Formula; Space group; Case; Method; Remark; Result
SiO2 on Si0.75Ge0.25(001) strained to Si; -; "Ge atom (bonded to 2 Si at 2.40 to 2.41 Å and 1 Ge at 2.58 Å; 2.0 Å from the defect's centre; 8.1 Å into the Si0.75Ge0.25 from the other interface) at a Si vacancy (charge 0; 8.9 Å into the Si0.75Ge0.25 from the interface) in a stack"; r2SCAN ΔSCF on HSE06 geometries; "atoms' shifts narrowly missed their lab check; one small model of the interface; the alloy is an ordered stand-in"; core-level Ge 2p binding-energy shift (relative to the same atom without the defect) -0.02 eV
Si0.5Ge0.5 biaxially strained to match the underlying Si(001) substrate; -; "Ge atom (bonded to 3 Si at 2.41 to 2.65 Å and 1 Ge at 2.45 Å; 2.1 Å from the defect's centre; 0.9 Å into the Si0.5Ge0.5 from the interface) at a Ge vacancy (charge -2; 2.1 Å into the Si0.5Ge0.5 from the interface) in a stack"; PBEsol ΔSCF on HSE06 geometries; "atoms' shifts narrowly missed their lab check; one small model of the interface"; "core-level Ge 2p binding-energy shift (relative to the mean line inside the Si0.5Ge0.5 without the defect) -0.74 eV; initial-state part of the Ge 2p shift (relative to the mean line inside the Si0.5Ge0.5 without the defect) -0.66 eV; final-state (screening) part of the Ge 2p shift (relative to the mean line inside the Si0.5Ge0.5 without the defect) -0.08 eV"
diamond-cubic germanium; -; Ga–C defect pair (Ga_{Ge}–C_{Ge}), at the measured lattice, charge -1, atom: Ge with 1 C at 2.07 Å and 3 Ge at 2.49 to 2.51 Å, 2.1 Å from the defect; r2SCAN ΔSCF; "such values missed their lab check; one k-point can split like atoms by about 0.3 eV"; "core-level Ge 2p binding-energy shift (relative to the perfect crystal) 0.12 eV; initial-state part of the Ge 2p shift (relative to the perfect crystal) 0.05 eV; final-state (screening) part of the Ge 2p shift (relative to the perfect crystal) 0.07 eV"
nitrided GeO2 on Ge(001); -; "Ge atom (bonded to 1 F at 1.75 Å and 3 Ge at 2.40 to 2.44 Å; bonded to the added F; 1.1 Å into the Ge from the interface) at a Ge dangling bond (backed by three Ge) with added F (charge 0; 0.7 Å into the Ge from the interface) in a stack"; PBEsol ΔSCF on HSE06 geometries; "atoms' shifts narrowly missed their lab check; one small model of the interface"; "core-level Ge 2p binding-energy shift (relative to the same atom without the defect) 0.58 eV; initial-state part of the Ge 2p shift (relative to the same atom without the defect) 0.38 eV; final-state (screening) part of the Ge 2p shift (relative to the same atom without the defect) 0.20 eV"
A-lanthanum sesquioxide; -; Zr–Ge defect pair (Zr_{La}–Ge_{La}), charge -2, atom: Ge with 3 O at 1.99 to 2.58 Å and 1 La at 3.19 Å, part of the defect; HSE06 ΔSCF on r2SCAN geometries; such values missed their lab check; core-level Ge 2p binding-energy shift (relative to Ge on La's site at charge +1) -2.86 eV
zinc blende Si0.5Ge0.5; -; Pt dopant on a Si site (Pt_{Si}), an ordered alloy, charge -2, atom: Ge with 3 Si at 2.35 to 2.40 Å and 1 Pt at 2.38 Å, 2.4 Å from the defect; HSE06 ΔSCF on r2SCAN geometries; "such values missed their lab check; metastable, as the same atoms form a lower defect; the ground state's spin is unsure; one k-point can split like atoms by about 0.3 eV"; core-level Ge 2p binding-energy shift (relative to the perfect crystal) -1.17 eV
Ge(001) with an overlayer of HfO2; -; "Ge atom (bonded to 1 F at 1.82 Å and 3 Ge at 2.42 to 2.58 Å; bonded to the added F; 0.8 Å into the Ge from the interface) at a Ge dangling bond (backed by three Ge) with added F (charge 0; at the interface) in a stack"; PBEsol ΔSCF on HSE06 geometries; "atoms' shifts narrowly missed their lab check; one small model of the interface"; "core-level Ge 2p binding-energy shift (relative to the mean line inside the Ge without the defect) 0.66 eV; initial-state part of the Ge 2p shift (relative to the mean line inside the Ge without the defect) 0.44 eV; final-state (screening) part of the Ge 2p shift (relative to the mean line inside the Ge without the defect) 0.22 eV"
m-zirconium(IV) oxide; -; Mg–Ge defect pair (Mg_{Zr}–Ge_{Zr}), charge -2, atom: Ge with 6 O at 1.83 to 2.18 Å, part of the defect; r2SCAN ΔSCF; such values missed their lab check; "core-level Ge 2p binding-energy shift (relative to Ge on Zr's site at charge 0) -0.40 eV; initial-state part of the Ge 2p shift (relative to Ge on Zr's site at charge 0) -0.42 eV; final-state (screening) part of the Ge 2p shift (relative to Ge on Zr's site at charge 0) 0.02 eV"
α-aluminum(III) oxide; R-3c; Ge–Ge defect pair (Ge_{Al}–Ge_{Al}), charge 0, atom: Ge with 6 O at 1.90 to 1.91 Å, part of the defect; PBEsol ΔSCF on r2SCAN geometries; "such values missed their lab check; less sure, as charge may have moved towards the hole"; core-level Ge 2p binding-energy shift (relative to Ge on Al's site at charge +1) -0.70 eV